Calculated properties

We ran r2SCAN meta-GGA on SrAuCd in Pnma and found that its shear modulus G is 19.0 GPa, its Young's modulus is 50.7 GPa, its Poisson coefficient is 0.34, its theoretical density is 8.43 g/cm3, its K is 51.1 GPa and its elastic anisotropy index Aᵁ is 0.57.
We ran r2SCAN meta-GGA on Mg₃Cu₄Al₂ in C2/m and found that its ρλ along the worst axis is 17.8 ×10⁻¹⁶ Ω m².
We ran HSE06 hybrid DFT on TlMgAlCl₆ in P312 and found that its calculated band gap E_g is 5.40 eV.
When Ca₂RuGaN in P4/mmm is calculated with r2SCAN meta-GGA, the minimum ruthenium–nitrogen bond distance d_min is 1.90 Å, the minimum calcium–nitrogen bond distance d_min is 2.48 Å and the minimum calcium–gallium bond distance d_min is 3.12 Å.
We ran r2SCAN meta-GGA on CuGa₂O₄ in I4₁/amd and found that its K_0 is 186 GPa.
When Mg₈Zn₂In in C2/m is calculated with r2SCAN meta-GGA, the Re(ε) at 633 nm is -30 and the optical dielectric constant (imaginary part, 633 nm) is 20.
When ZnBeI₄ in I222 is calculated with r2SCAN shifted to the HSE06 gap + spin-orbit coupling, the refractive index at 589 nm for light polarized along a is 2.13, the refractive index at 589 nm for light polarized along b is 2.03 and the refractive index n_c at 589 nm is 2.04.
We ran r2SCAN meta-GGA on AgAuP4 in Cmmm and found that its ρλ along the worst axis is 33.4 ×10⁻¹⁶ Ω m².
We ran r2SCAN+rVV10 on K₂Ag₂SrCl₆ in C2/m and found that its V/N is 29.2 A^3/atom.
When Th₇Ir₃ in P6₃mc is calculated with r2SCAN meta-GGA, the Th 6d partial density of states at the Fermi level per eV per Th atom is 0.91, the Th 5f partial density of states at the Fermi level per eV per Th atom is 0.31 and the Ir 5d partial density of states at the Fermi level per eV per Ir atom is 0.26.
When La4BiSe2S in Imma is calculated with r2SCAN+rVV10, the V/N is 29.5 A^3/atom.
We ran r2SCAN+U on SnGeVO₆ in P4₂nm and found that its modulus of the V atomic spin moment with SO coupling is 0.82 μB.